Simulation summary

We ran DFT (r2SCAN) on Cu₃Ni₃Se₈ (space group R3̄m) and found that its ρλ product along the least favorable axis is 21.0 ×10⁻¹⁶ Ω m² and its spin polarisation of the current is 42 %.
When Y3PdPt8 (space group R3m) is calculated with DFT (r2SCAN), the ε′(633 nm) is -0.79 and the imaginary permittivity ε″ at 633 nm is 25.
When Cs₄Au₂BiAs (space group Amm2) is calculated with r2SCAN+rVV10, the electron band mass is 0.48 m_0.
When Sc₈RhGa₃ (space group P6₃mc) is calculated with DFT (r2SCAN), the Sc 3d partial density of states at the Fermi level per eV per Sc atom is 0.15, the Rh 4d partial density of states at the Fermi level per eV per Rh atom is 0.028, the Ga 4s partial density of states at the Fermi level per eV per Ga atom is 0.004 and the Ga 4p partial density of states at the Fermi level per eV per Ga atom is 0.051.
We ran DFT (r2SCAN) on CsRbMgPb (space group P2₁/m) and found that its ΔE_hull is 1 meV atom⁻¹, its cohesive energy of the solid is 1.73 eV per atom, its mass per unit volume is 4.01 g cm⁻³ and its SOC-corrected formation energy is -0.254 eV per atom.
When Ni5GaBi (space group P4/mmm) is calculated with DFT (r2SCAN), the bare conduction-electron plasma energy Ep is 3.08 eV, the lowest of the three principal unscreened plasma energies is 2.93 eV, the energy of the lowest plasmon mode is 16.07 eV, the −Re(ε)/Im(ε) at a wavelength of 633 nm is 0.58, the solar absorptance of an opaque sample is 34 % and the light transmittance τv of a 10 nm layer is 26 %.
When Ac₂H₂TeSe (space group P3̄m1) is calculated with DFT (r2SCAN), the hole effective mass in the ab plane is 1.7 m_0 and the effective hole mass along the crystallographic c axis is 22 m_0.
When RhPd₆Pt (space group P4/mmm) is calculated with DFT (r2SCAN), the CIELAB lightness L* is 88, the a* coordinate in CIELAB color space is 1, the CIELAB b* is 3 and the C* value in CIELAB color space is 3.
When C₁₉H₁₄FN₃O₃ (space group P1̄) is calculated with r2SCAN+rVV10, the mean C Bader volume is 9.9 Å³, the mean H Bader volume is 6.1 Å³, the mean O Bader volume is 14.7 Å³, the mean N Bader volume is 14.0 Å³ and the mean F Bader volume is 16.3 Å³.
We ran DFT (r2SCAN) on Ca₄Ir (space group I4₁/amd) and found that its interband imaginary permittivity ε″ at 3 eV is 5.6 and its interband imaginary permittivity ε″ at 5 eV is 3.8.
We ran r2SCAN shifted to the HSE06 gap on LaBiAl₂O₆ (space group Imm2) and found that its refractive index for 589 nm light polarised parallel to the a-axis is 2.22, its refractive index nb at 589 nm is 2.22 and its real part of the refractive index for E ∥ c at 589 nm is 2.19.
When monoclinic LiYO₂ is calculated with DFT (r2SCAN), the mean Li Bader volume is 3.4 Å³, the mean Y Bader volume is 12.6 Å³ and the mean O Bader volume is 17.9 Å³.